Computed values

We ran DFT (r2SCAN) on Cu₃Au₄Al₂ [#12] and found that its volume is 14.9 A^3/atom.
When Rh₃Ga₅ [#2] is calculated with DFT (r2SCAN), the volume is 15.0 A^3/atom.
We ran DFT (r2SCAN) on SrCoN₃ [#63] and found that its volume is 13.5 A^3/atom.
We ran DFT (r2SCAN) on Sc₂Ru₃Ga [#166] and found that its volume is 16.4 A^3/atom.
When RhO₂ [#205] is calculated with DFT (r2SCAN), the volume is 9.5 A^3/atom.
When TiH₂Cl₃ [#194] is calculated with r²SCAN+U+rVV10, the volume is 20.6 A^3/atom.
We ran DFT (r2SCAN) on CoMn₃N₄ [#121] and found that its volume is 10.9 A^3/atom.
We ran DFT (r2SCAN) on Ba₂CaAg [#99] and found that its volume is 43.2 A^3/atom.
We ran DFT (r2SCAN) on Nb₂Cr₃Ir [#194] and found that its volume is 14.6 A^3/atom.
When Ca4Zn [P-421c] is calculated with DFT (r2SCAN), the volume is 35.9 A^3/atom.
We ran DFT (r2SCAN) on Hf3Co4Si4 [Immm] and found that its volume is 13.7 A^3/atom.
We ran r²SCAN+U on NpPuO4 [R-3m] and found that its volume is 13.3 A^3/atom.
When SrCaMg [#62] is calculated with DFT (r2SCAN), the volume is 39.4 A^3/atom.
We ran DFT (r2SCAN) on Cu4Ga3 [R-3] and found that its volume is 13.0 A^3/atom.
We ran r²SCAN+rVV10 on Cs₆AuBr₃F₂ [#12] and found that its volume is 38.5 A^3/atom.
When Sc₄Ni₃Ir [#47] is calculated with DFT (r2SCAN), the volume is 15.9 A^3/atom.